First-principles data

At the SOGGA level, trigonal Zr2PdLi3Al2 in P3m1 (lattice parameters set to Zr2PdCu3Al2 values) shows an electronic density of states near the Fermi level (within about 0.2 eV) of 0.641 states/eV per atom.

At the HSE06+D3(BJ) level, A7 phosphorus ((0001) biaxial strain, ε = -2%) shows an electronic density of states near the Fermi level (within about 0.2 eV) of 0.141 states/eV per atom.

According to HISS, trigonal Hf2CoCu3Al2 in P3m1 has an electronic density of states near the Fermi level (within about 0.2 eV) of 0.377 states/eV per atom.

According to DFT (PBEsol), tetragonal Nb2Pd3Ag in P4mm (lattice parameters set to Hf2Pd3Ag values) has an electronic density of states near the Fermi level (within about 0.2 eV) of 0.750 states/eV per atom, an elastic stiffness c11 of 152.6 GPa, an elastic stiffness c12 of 185.2 GPa, an elastic stiffness c13 of 108.0 GPa, an elastic stiffness c33 of 238.3 GPa and an elastic stiffness c44 of 64.84 GPa.

At the HSE06 hybrid DFT level, orthorhombic ScPt2Ga in Cmcm shows an electronic density of states near the Fermi level (within about 0.2 eV) of 0.330 states/eV per atom.

At the MS2 level, hexagonal Hf6NiGa2 in P-62m shows an electronic density of states near the Fermi level (within about 0.2 eV) of 1.032 states/eV per atom.

At the r2SCAN meta-GGA level, trigonal Ti3V3C4 in P3m1 shows an electronic density of states near the Fermi level (within about 0.2 eV) of 0.451 states/eV per atom, a spin polarization ratio near the Fermi energy of 1.56 % and a maximum site-projected spin moment of 0.880 μ_B.

According to WC, MgAu5Hg2 in I4/mmm has an electronic density of states near the Fermi level (within about 0.2 eV) of 0.305 states/eV per atom.

According to r²SCAN+rVV10, orthorhombic RuCoAl in Cmcm has an electronic density of states near the Fermi level (within about 0.2 eV) of 0.681 states/eV per atom, a spin polarization ratio near the Fermi energy of -42.83 % and a maximum site-projected spin moment of 1.972 μ_B.

At the DFT-LDA level, monoclinic La2Pd4Pt2In in C2/m shows an electronic density of states near the Fermi level (within about 0.2 eV) of 0.414 states/eV per atom.

At the r2SCAN meta-GGA level, CaSrZn2Sn2 in P-3m1 (on the lattice of BaSrZn2Sn2) shows an electronic density of states near the Fermi level (within about 0.2 eV) of 0.238 states/eV per atom.

At the MS-B86bl level, orthorhombic Zr2Al3 in Fdd2 ((001) biaxial strain, ε = -3%) shows an electronic density of states near the Fermi level (within about 0.2 eV) of 0.513 states/eV per atom, an elastic strain energy of 26.31 meV atom⁻¹ and a mean in-plane stress σ∥ (positive = tensile) of -7.825 GPa.

At the AM05 level, orthorhombic LaPtAlGe in Cmcm shows an electronic density of states near the Fermi level (within about 0.2 eV) of 0.620 states/eV per atom.

According to mBEEF, trigonal Ni2AgAl3 in P3m1 has an electronic density of states near the Fermi level (within about 0.2 eV) of 0.404 states/eV per atom.

At the DFT (PBEsol) level, hexagonal LaCo2Ga in P6_3/mmc (remark: doubtful) shows an electronic density of states near the Fermi level (within about 0.2 eV) of 1.062 states/eV per atom.

According to r2SCAN meta-GGA, cubic NbCu7 in Fm-3m has an electronic density of states near the Fermi level (within about 0.2 eV) of 0.442 states/eV per atom, a spin polarization ratio near the Fermi energy of 37.12 %, a shear modulus (VRH average) of 60.01 GPa, an E_VRH of 159.1 GPa, an elastic stiffness c11 of 196.9 GPa and an elastic stiffness c12 of 130.0 GPa.